DFT results

formula  space group  case  method  remark  result
bixbyite In2O3  Ia-3  F on O's site next to Zn on In's site  DFT-r2SCAN  -  complex binding energy for (F_O–Zn_In)¹⁺ formed from F_O¹⁺ + Zn_In⁰ (> 0 is attractive) 0.42 eV; complex binding energy for (F_O–Zn_In)⁰ formed from F_O¹⁺ + Zn_In¹⁻ (> 0 is attractive) 0.73 eV
NiTmC2  Amm2, no. 38  (111) surface plane, terminated by Ni over Tm  DFT-r2SCAN  -  work function 3.35 eV
Na2Ta4O11  R-3c  interstitial H  DD-RSH-CAM  -  (1+/1-) defect level above the top of the valence band 5.07 eV; (1+/1-) defect level below the bottom of the conduction band 1.13 eV
Rb2SiAs2  Ibam, no. 72  (110) surface plane, terminated by Rb over As, from the bulk band edges  DFT-HSE06  The ionisation energy lies outside the usual range, so it may be wrong  ionization potential 1.89 eV